Cu3AgO4 [Pmmm, orthorhombic] | PBEsol+DMFT | largest lasting magnetic moment of any d shell in the paramagnetic regime: 0.880 Bohr magnetons | largest instantaneous d-shell magnetic moment: 0.964 Bohr magnetons
CoCuAl2 (110) [Fm-3m, cubic], 4.1 Å thick film | PBEsol+DMFT | largest lasting magnetic moment of any d shell in the paramagnetic regime: 0.525 Bohr magnetons | largest instantaneous d-shell magnetic moment: 1.410 Bohr magnetons | mass enhancement factor: 1.946
AgCo2NiF8 [Cmmm, orthorhombic] | PBEsol+DMFT (remark: not the ground state) | largest lasting magnetic moment of any d shell in the paramagnetic regime: 2.911 Bohr magnetons | largest instantaneous d-shell magnetic moment: 2.926 Bohr magnetons
Cs2PbPdCl6 [Fm-3m, cubic] | PBEsol+DMFT | largest lasting magnetic moment of any d shell in the paramagnetic regime: 1.448 Bohr magnetons | largest instantaneous d-shell magnetic moment: 1.582 Bohr magnetons
BaCaMnTe3 [Cmcm] | PBEsol+DMFT (remark: not the ground state) | largest lasting magnetic moment of any d shell in the paramagnetic regime: 4.790 Bohr magnetons | largest instantaneous d-shell magnetic moment: 4.813 Bohr magnetons
Fe2Pd7 (010) [Fmmm, orthorhombic], 11.3 Å thick film | PBEsol+DMFT | largest lasting magnetic moment of any d shell in the paramagnetic regime: 3.029 Bohr magnetons | largest instantaneous d-shell magnetic moment: 3.133 Bohr magnetons
PtNi6Ge [P-6m2, hexagonal], neutral platinum-on-nickel antisite (site 1 of 2), calculated in a cell of 24 atoms | PBEsol+DMFT | largest lasting magnetic moment of any d shell in the paramagnetic regime: 0.221 Bohr magnetons | largest instantaneous d-shell magnetic moment: 1.027 Bohr magnetons
MnCo3Ga4 [P4/mmm, tetragonal] | PBEsol+DMFT | largest lasting magnetic moment of any d shell in the paramagnetic regime: 2.374 Bohr magnetons | largest instantaneous d-shell magnetic moment: 2.857 Bohr magnetons
La3Ag2NiGa3 [P-62m, hexagonal] | PBEsol+DMFT | largest lasting magnetic moment of any d shell in the paramagnetic regime: 0.081 Bohr magnetons | largest instantaneous d-shell magnetic moment: 1.016 Bohr magnetons | mass enhancement factor: 1.044
TaCo4Al3 (100) [I4/mmm, tetragonal], 4.1 Å thick film | PBEsol+DMFT | largest lasting magnetic moment of any d shell in the paramagnetic regime: 0.339 Bohr magnetons | largest instantaneous d-shell magnetic moment: 1.441 Bohr magnetons | mass enhancement factor: 1.495
Ti5CrC2N4 [P1, triclinic], neutral hydrogen interstitial defect, calculated in a cell of 24 atoms | PBEsol+DMFT | largest lasting magnetic moment of any d shell in the paramagnetic regime: 1.511 Bohr magnetons | largest instantaneous d-shell magnetic moment: 2.284 Bohr magnetons
Co2CuAl2 [R-3m, rhombohedral] | PBEsol+DMFT | largest lasting magnetic moment of any d shell in the paramagnetic regime: 0.499 Bohr magnetons | largest instantaneous d-shell magnetic moment: 1.485 Bohr magnetons
Mg2RhAu [Fm-3m] | PBEsol+DMFT | largest lasting magnetic moment of any d shell in the paramagnetic regime: 0.080 Bohr magnetons | largest instantaneous d-shell magnetic moment: 0.951 Bohr magnetons | mass enhancement factor: 1.081
VSnS4 [Imma], neutral Sn vacancy, 36-atom cell | PBEsol+DMFT | largest lasting magnetic moment of any d shell in the paramagnetic regime: 0.779 Bohr magnetons | largest instantaneous d-shell magnetic moment: 1.854 Bohr magnetons
Ta2Mn3Ge [P63/mmc, hexagonal], neutral germanium vacancy, calculated in a cell of 36 atoms | PBEsol+DMFT | largest lasting magnetic moment of any d shell in the paramagnetic regime: 1.212 Bohr magnetons | largest instantaneous d-shell magnetic moment: 2.345 Bohr magnetons
CrPt6Au [P4/mmm, tetragonal], gallium substituting for platinum (next to 4 Au and 8 Pt), substituted fraction x = 1/24 | PBEsol+DMFT | largest lasting magnetic moment of any d shell in the paramagnetic regime: 3.298 Bohr magnetons | largest instantaneous d-shell magnetic moment: 3.590 Bohr magnetons
LaRu2Sb2 [Fmmm, orthorhombic] | PBEsol+DMFT | largest lasting magnetic moment of any d shell in the paramagnetic regime: 0.066 Bohr magnetons | largest instantaneous d-shell magnetic moment: 1.442 Bohr magnetons | mass enhancement factor: 1.104
MgFeF4 (001) [C2/c, monoclinic], 5.3 Å thick film | PBEsol+DMFT | largest lasting magnetic moment of any d shell in the paramagnetic regime: 3.931 Bohr magnetons | largest instantaneous d-shell magnetic moment: 3.939 Bohr magnetons
CaCoMnGe2 [I-4m2, tetragonal] | PBEsol+DMFT | largest lasting magnetic moment of any d shell in the paramagnetic regime: 2.289 Bohr magnetons | largest instantaneous d-shell magnetic moment: 2.804 Bohr magnetons
Pd2NiTe2 [Ibam], (010) surface, 11.3 Å film | PBEsol+DMFT | largest lasting magnetic moment of any d shell in the paramagnetic regime: 0.084 Bohr magnetons | largest instantaneous d-shell magnetic moment: 0.992 Bohr magnetons | mass enhancement factor: 1.203
Fe13Co2Pt [P4/mmm, tetragonal] | PBEsol+DMFT | largest lasting magnetic moment of any d shell in the paramagnetic regime: 2.180 Bohr magnetons | largest instantaneous d-shell magnetic moment: 2.554 Bohr magnetons
SrLaNiO4 [I4mm, tetragonal] | PBEsol+DMFT | largest lasting magnetic moment of any d shell in the paramagnetic regime: 0.599 Bohr magnetons | largest instantaneous d-shell magnetic moment: 1.365 Bohr magnetons
Fe5Al8 [I-43m], Be substituting for Fe (12-fold site), 1 in 10 | PBEsol+DMFT | largest lasting magnetic moment of any d shell in the paramagnetic regime: 1.282 Bohr magnetons | largest instantaneous d-shell magnetic moment: 2.050 Bohr magnetons
FeRh5Ga4 [P4/mmm] | PBEsol+DMFT | largest lasting magnetic moment of any d shell in the paramagnetic regime: 2.987 Bohr magnetons | largest instantaneous d-shell magnetic moment: 3.112 Bohr magnetons